First-principles data

| Crystal | Theory | Result |
|---|---|---|
| P(NH2) insertion step at the H3Si–SiH3 bond | CCSD(T) at the basis limit | ΔE‡ for insertion 11.36 kJ/mol; Δ_rE -215.20 kJ/mol; singlet–triplet splitting of the attacking species 1.18 kJ/mol |
| Sb for Si in plane 3 (site 4, with 4 Si as neighbours) at a contact of amorphous Ti0.50Si0.50 on Si, sample 15 | r2SCAN meta-GGA | volume change on adding the dopant 8.61 Å³; energy remaining after the dopant is removed 0.00078 eV; magnitude of the irreversible volume change left after dopant removal 0.22 Å³ |
| Σ5(210) GB in Cu with interstitial C at site 1 | r2SCAN meta-GGA | segregation energy per defect -0.8 eV; grain boundary energy 0.11 J/m2; excess volume ΔV/A 0.507 Å; specific resistance 0.635 fΩ m² |
| BF insertion step at the H3Si–SiH3 bond | CCSD(T) at the basis limit | ΔE‡ for insertion 117.33 kJ/mol; Δ_rE -134.40 kJ/mol; singlet–triplet splitting of the attacking species 352.78 kJ/mol |